Computed values

According to harmonic transition-state theory on optB88-vdW//rev-vdW-DF2, the reaction AlH(acac)* → Al(acac)* + H* on Ir(111) (acac: acetylacetonate) (remark: the same calculation in rev-vdW-DF2 missed its lab check on barriers; a stray imaginary mode, so a lower structure may lie near; no saddle was found on the path) has a 200 °C forward rate constant, log10(k/s⁻¹) of 12.4, a 300 °C forward rate constant, log10(k/s⁻¹) of 12.8, a 400 °C forward rate constant, log10(k/s⁻¹) of 12.9 and a 300 °C reverse rate constant per site at unit coverages, log10(k/s⁻¹) of 13.1.
At the ωB97M-V//r2SCAN+rVV10 level, the reaction O-H* + O-Ti(OiPr)3* → (O)2Ti(OiPr)2* + iPrOH (later ligand exchange; following O-H* + Ti(OiPr)4 → O-Ti(OiPr)3* + iPrOH; the grafted Ti is bonded to one O and one OH of the surface) on amorphous InGaZnO4 with an areal OH density of 6.9 groups/nm² (1.16 nm² slab cell) (remark: r2SCAN+rVV10 missed its lab check on barriers; a higher saddle may lie on the way; one patch of a glass that a learned potential made) shows a reaction barrier of 0.65 eV, a reverse barrier from the adsorbed products of 0.56 eV and an effective energy barrier including the desorption step (largest climb from any state to any later state) of 1.05 eV.
According to r2SCAN+rVV10, ZnEt2 adsorbed on bare bixbyite In2O3(111) (molecular adsorption, coverage 0.56 nm⁻²) (remark: at best metastable, as a reacted form is lower in r2SCAN+rVV10) has a minimum Zn-O distance between adsorbate Zn and surface O of 2.13 Å and a largest Zn-C bond length change upon adsorption of 0.062 Å.
According to r2SCAN+rVV10, layered hexagonal (held flat) AlN with Zn on 4.17% of the cation sites and Si on 4.17% of the cation sites (stress-free, one quasi-random Al44Zn2Si2N48 cell) has a mean atomic charge of Al from Bader analysis of 2.53 e, a mean atomic charge of Zn from Bader analysis of 1.16 e, a mean atomic charge of Si from Bader analysis of 3.16 e and a mean atomic charge of N from Bader analysis of -2.50 e.
According to r2SCAN+rVV10, a supported Rh_4 cluster on the θ-TaN(0001) surface with a complete NH layer in the next N positions (minimum-energy configuration found, non-reacted with the surface) (remark: this method missed its lab check; rests on an intact structure that is metastable against reacting with the surface; the program warned about an electronic state; the slab's magnetism may be an artefact; an idealized termination) has an energy per atom to break the cluster up completely into isolated adatoms on the surface of 1.17 eV, an energy required to detach a single atom from the cluster onto the bare surface as an isolated adatom of 2.15 eV, a per-atom energy with the bulk metal as zero of 2.80 eV, a cluster binding energy per atom with respect to atoms in vacuum (> 0 if bound) of 2.99 eV and a fragmentation energy, N → 2 + 2 atoms, both fragments adsorbed of 3.24 eV.
According to DD-r2SCAN, a hydrogen interstitial next to an oxygen interstitial in alpha-quartz SiO2 [P3221, no. 154] (spin magnetic moments of 1 and 0 μB in charge states 0 and -1, respectively, metastable in charge state 0) has a ΔQ (0/-1) of 13.13 amu^½ Å and a max. atomic displacement, 0/-1 of 2.40 Å.
According to PBE0-D3(BJ)/SMD//B3LYP-D4, F⁻-induced Si–Si bond scission in the silicon model cluster SiH2(OH)–SiF3 in water (3 additional explicit H₂O, etchant at 1 mol L⁻¹, associative reaction path) (remark: this method missed its lab check; no saddle was found, so a constrained structure stands in for it; in ωB97M-V/SMD it lies below a neighboring minimum, so is no barrier from that side) has a ΔG(isolated reactants → TS3) at 25 °C with the Si-O bond forming in TS3 of 15.5 kJ mol⁻¹.
According to r2SCAN meta-GGA, Re substituting for Mo at the Σ9 (114)[1-10] symmetric tilt grain boundary in bcc Mo (boundary decorated with one Re atom per 0.21 nm², elongated along its normal at 0 K with the cross-section held fixed, bicrystal cell of 36 sites, smallest width 4.5 Å, interboundary distance 14 Å, strain computed from the undecorated bicrystal's length) (remark: not fully relaxed) has a largest void radius at 15% strain (measured to the nearest nucleus) of 2.9 Å and a largest lateral slip between neighbouring atoms (at 15% strain) of 0.2 Å.
According to r2SCAN ΔSCF on r2SCAN+rVV10 geometries, a surface Al atom (bonded to 2 O and F, and to C of the adsorbate; 0.9 Å below the adsorbate-free surface's top heavy atom) beside reacted AlMe3 (split into C2H6Al (on F) and CH3 (on Al)) on F-terminated amorphous Al2O3 (7.2 F nm⁻²) (adsorbate coverage of 0.90 per nm²) (remark: its lab check passed, but had no case like this; one small patch, and a learned potential made the glass; the surface is metastable, as it has a lower form; its calibration, in a metal, may not carry over; other products may be lower) has an Al 2p3/2 core-level binding energy (CLBE, from the surface's pre-adsorption vacuum level, aligned to one measured peak) of 80.72 eV.
According to r2SCAN+rVV10, a C atom (in C6H6N; bonded to H and 2 C; one of 5 alike) of the adsorbed product of the step NH2* + aniline → NHPh* + NH3 on NH2/H-terminated GaN(10-10) (one NH2 on each top-layer Ga, one H on each top-layer N) (adsorbate coverage of 1.01 per nm²) (remark: the product may have lower forms) has a d(C–H) of 1.09 Å, a shortest C–C bond length of 1.39 Å, a longest C–C bond length of 1.41 Å and a vertical distance above the highest heavy atom of the adsorbate-free surface of 2.4 Å.
At the ωB97M-V//r2SCAN+rVV10 level, the reaction N-H* + Mo(NtBu)2(NMe2)2 → N-Mo(NtBu)2(NMe2)* + HNMe2 (Mo(NtBu)2(NMe2)2 = bis(tert-butylimido)bis(dimethylamido)molybdenum) at a full inhibitor layer of acetylacetone (enol) (bound by Hacac + NH2* → C5H7O2* + NH3; 3.4 per nm²), less one molecule per cell, on a-Si3N4 surface bearing 4.3 NH2 groups and 4.3 NH groups per nm² (lateral cell area: 1.16 nm²) (remark: not checked against measurements; its edge-sharing tetrahedra may be unusually reactive; one patch of a glass that a learned potential made; the slab has a lower form) shows a reaction energy from the separated reactants to the adsorbed products of 1.57 eV and a ΔE_rxn (separated reactants → separated products) of 1.20 eV.
At the HSE06 on r2SCAN geometries level, an O atom (bonded to 2 Ga and 1 Zn; 3.02 Å from the defect) at an O vacancy (charge 0; the missing O was bonded to 2 Ga and 1 Zn; nearest metals Ga at 1.6 Å, Ga at 1.7 Å, Zn at 1.8 Å, Ga at 3.7 Å and Zn at 3.9 Å) in In-Ga-Zn oxide (amorphous, 1:3:2 metal atomic ratio) (remark: such values missed their lab check; a learned potential made the glass) shows an oxygen-17 quadrupolar coupling C_Q of 5.31 MHz.
According to HSE06 hybrid DFT, an O vacancy in the near-interface region of SiO2 on strained Si0.75Ge0.25(001) (matched to Si) (layer: amorphous SiO2, distance from interface 1: 2.7 Å, bonded atoms: 2 Si) (remark: one site in one model; one charge is only metastable; this method missed its lab check; includes rebonding) has a ΔQ (+1/0) of 12.0 amu^½ Å.
At the ωB97M-V without VV10//ωB97X-D3(BJ) level, gaseous SeOF4 (name: tetrafluorooxoselenium) (remark: not checked against measurements) shows an isotropic static electronic polarizability of 5.42 Å^3.
According to r2SCAN+rVV10//rev-vdW-DF2, the elementary step *SiClOC(CH3)(CHC(CH3)(O)) → *acac + *SiCl over PtSi(011) (Si-terminated, cell with b < a < c) (acac: acetylacetonate) (remark: the same calculation in rev-vdW-DF2 missed its lab check; the barrier may be too low, as DFT didn't follow the whole path) has an activation energy (Ea) relative to the adsorbed reactant state of 1.88 eV.
According to DD-PBE0 on HSE06 geometries, F on O's site next to a vacancy of Ga in beta-Ga2O3 [C2/m] (charge +1, spin 3/2, on the Ga site with 4 O at a mean 1.84 Å and the O site with 3 Ga at a mean 1.91 Å, about Cs symmetry, nucleus: Ga with 6 O at 1.91 to 2.06 Å, 3.42 Å from the atom with the most spin, mean of 2 alike) (remark: the ground state is unsure) has a net unpaired spin inside the atomic Voronoi polyhedron of -0.006 electrons.